Calculated properties

formula  symmetry  case  theory  remark  result
(20-1) Hf5O2 surface  No. 15  -  r2SCAN meta-GGA  -  surface energy 1.98 J m-2
Cd2CuHf  No. 139  -  the Boltzmann equation for a metal (on r2SCAN's electron-phonon coupling, with PBEsol's spin-orbit correction)  -  electronic mean free path ℓ at room temperature from r²SCAN, with any spin–orbit coupling correction included 8.2 nm; electron-phonon resistivity ρe-ph at room temperature 20.75 μΩ cm; r2SCAN resistivity of a square wire of width 8 nm at room temperature, including any spin-orbit correction 36.5 μΩ cm; Drude relaxation time at room temperature (r2SCAN, with any spin-orbit correction) 12.7 fs; resistivity along the most resistive direction divided by that along the least resistive (r²SCAN, any spin-orbit correction included) 1.03; minimum over directions of the phonon-limited resistivity ρ at room temperature (r2SCAN, with SOC correction if any) 20.55 μΩ cm
Mg2Ni3Zn  P63/mmc  (10-12) surface, no spin  r2SCAN meta-GGA  -  surface energy 1.58 J m-2
Ga2TeS2  No. 109  -  rev-vdW-DF2  -  volume per atom 25.7 Å^3/atom
GaRhSc2  No. 123  -  r2SCAN meta-GGA  -  formation energy from the elements -0.85 eV/atom
Nb2CaO4  No. 57  -  PBEsol, on the structure from PBE0, of the electrons alone, at long wavelengths  -  refractive index calculated with the PBEsol functional 2.876; birefringence Δn calculated with PBEsol 1.106
HgAg3  No. 194  -  anisotropic Eliashberg theory in r2SCAN  -  superconducting transition temperature from anisotropic Eliashberg theory with the r2SCAN functional 0.0 K
ordered Mg0.2Hg0.8Te  No. 119  temperature: 300  Boltzmann equation in the hybrid HSE06  k-mesh untested  direction-averaged lattice thermal conductivity κ_lat at room temperature from the HSE06 phonon BTE 1.05 W/mK; lattice thermal conductivity along the least conductive direction at room temperature (BTE, HSE06) 0.87 W/mK; κL anisotropy (max/min) at room temperature from the HSE06 phonon BTE 1.31
monoclinic MoGd2O6  -  temperature: 300, grain: 20, mass of: Gd, mass: 88.9  Boltzmann equation in r2SCAN+U, with Gd's mass set to 88.9  without scattering by spins  average lattice thermal conductivity at room temperature (BTE, r2SCAN+U) with the atomic mass of one element changed 2.91 W/mK; maximum directional κ_lat at room temperature from the phonon BTE with r²SCAN+U force constants and an artificial mass for one element 3.53 W/mK; lattice thermal conductivity along the least conductive direction at room temperature (BTE, r2SCAN+U, atomic mass of one element modified) 2.50 W/mK; max/min anisotropy of κ_lat at room temperature from the r2SCAN+U phonon BTE with mass substitution on one element 1.41; mean lattice thermal conductivity κl at room temperature with all elements monoisotopic and one assigned a different mass (Boltzmann transport, r2SCAN with a Hubbard U) 2.92 W/mK; κL along a at room temperature (r2SCAN+U BTE, one element's mass changed) 2.70 W/mK
IrCs4O4  No. 12  -  r2SCAN with the gap of HSE06, with independent particles  -  film extinction coefficient at 365 nm 0.02; n_film(365 nm) 2.22
AlZnNi3Y  No. 189  -  r2SCAN meta-GGA  -  avg. imaginary dielectric constant from band-to-band transitions (800–2500 nm) 41.3; volume-normalized absorption cross-section of a small spherical particle in water, averaged over λ = 700–1350 nm 4.1 μm² per μm³; volume-normalized absorption cross-section of a small spherical particle in water, averaged over λ = 400–700 nm 19.7 μm² per μm³
(112) Sc2Si surface  No. 62  -  r2SCAN+rVV10  -  E_vac − EF 3.64 eV
Sr4Ti3O10  I4/mmm  -  Boltzmann equation in r2SCAN  -  coherence fraction κC/(κP + κC) at room temperature from r2SCAN BTE calculations 27.90 %; κph anisotropy (most conductive over least conductive direction) at room temperature in r2SCAN 2.22; lowest directional κL at room temperature (r2SCAN) 2.21 W/mK; r2SCAN average phonon linewidth-to-frequency ratio at room temperature 5.3 %; direction-averaged lattice contribution to the thermal conductivity at room temperature from Boltzmann transport theory at the r2SCAN level 4.00 W/mK
LiNbO3-type ZnSnO3  R3c  -  r2SCAN meta-GGA  -  crystal density 6.86 g/cm^3; E_hull (compound itself excluded from the hull) 32 meV/atom; E_coh per atom 4.39 eV/atom
AlMnPt2  No. 139  -  r2SCAN meta-GGA  -  crystal density 13.37 g/cm^3; E_hull (compound itself excluded from the hull) 54 meV/atom; E_coh per atom 5.42 eV/atom; N(EF) 0.26 per eV per atom
Zn4OS3  No. 215  -  Boltzmann equation in the hybrid HSE06  -  coherence fraction κC/κL at room temperature (HSE06, BTE) 1.68 %; κL anisotropy (max/min) at room temperature from the HSE06 phonon BTE 1.00; smallest eigenvalue of the HSE06 κl tensor at room temperature 21.0 W/mK; average phonon broadening relative to mode frequency at room temperature from the BTE with the HSE06 hybrid functional 2.39 %; direction-averaged lattice thermal conductivity κ_lat at room temperature from the HSE06 phonon BTE 21.01 W/mK
MgBeTe2  I-42d  -  r2SCAN+rVV10  -  Debye average elastic wave velocity (vm) 2.53 km/s; fastest elastic wave speed in any crystal direction 4.51 km/s; slowest speed of sound in any crystal direction 1.80 km/s; acoustic impedance Z (polycrystal) 18.6 MRayl; κ_min (Cahill, 300 K) 0.51 W/mK
anti-Ruddlesden-Popper Ca4Sb2O  I4/mmm  -  HSE06 hybrid DFT  -  theoretical bandgap 1.56 eV
V3Si2O8  No. 7  -  Boltzmann equation in r2SCAN+U  -  r2SCAN+U coherence fraction κC/(κP + κC) at room temperature 3.23 %; mean fractional phonon linewidth ⟨Γ/ω⟩ at room temperature from r²SCAN+U 1.0 %
(001) CuNa3Te2 surface  No. 62  -  r2SCAN+rVV10  -  surface energy 0.42 J m-2
ScMoB4  Immm  -  r2SCAN meta-GGA  -  volume per atom 9.1 Å^3/atom
CaGa2O4  Fd-3m  -  r2SCAN+U  -  crystal density 4.93 g/cm^3
KAs  No. 19  -  Boltzmann equation in r2SCAN  -  coherence fraction κC/(κP + κC) at room temperature from r2SCAN BTE calculations 19.86 %; highest-to-lowest directional ratio of lattice thermal conductivity κl at room temperature obtained by solving the BTE with r2SCAN force constants 1.79; r2SCAN BTE phonon thermal conductivity κph in the direction of poorest heat conduction at room temperature 0.56 W/mK; ⟨Γ/ω⟩ (phonon BTE, r2SCAN, 300 K) 3.70 %; direction-averaged lattice contribution to the thermal conductivity at room temperature from Boltzmann transport theory at the r2SCAN level 0.73 W/mK
MoGeSi  P4/nmm  -  r2SCAN, for the best-conducting or the mean polarisation  above a zero of ε1 at 0.53 eV that is too damped to count  energy of the lowest-lying plasmon mode for the most conducting or the mean polarization 20.86 eV